First-principles data

With rev-vdW-DF2, we obtain for the reaction Ru(Me-amd)2* → Ru(Me-amd)* + Me-amd* on Ru(0001) (Me-amd: N,N'-dimethylacetamidinate) (remark: this method missed its lab check) an Ea from the adsorbed reactant of 0.80 eV. Calculations on the reaction Ti(C₂H₄)I₃* → TiI₃* + C₂H₄* on Al-terminated γ-TiAl(110) with r2SCAN+rVV10//rev-vdW-DF2 (remark: the same calculation in rev-vdW-DF2 missed its lab check; the energy of spin polarization is rev-vdW-DF2's; the slab's lower magnetic state isn't used) yield an Ea from the adsorbed reactant of 0.56 eV. Calculations on the reaction AlH3(N(CH3)3)* → AlH3* + N(CH3)3* on Mo(110) precovered with 10.7 F per nm² (lateral cell area: 1.12 nm²) with RPBE//rev-vdW-DF2 (remark: the layer rearranges into a higher form than its reference, and a lower one may exist; an adsorbed state may be short-lived; it may split as it lands; the layer has a lower arrangement that the search missed; the barrier may be too high, as the path starts above the reactants' lowest state; only an estimate, as no saddle converged) yield an Ea from the adsorbed reactant of 1.81 eV. With optB88-vdW//rev-vdW-DF2, we obtain for HF* → F* + H* on Rh(111) (remark: the same calculation in rev-vdW-DF2 missed its lab check) an Ea from the adsorbed reactant of 0.59 eV and an ETS relative to the gas-phase reactant of 0.38 eV.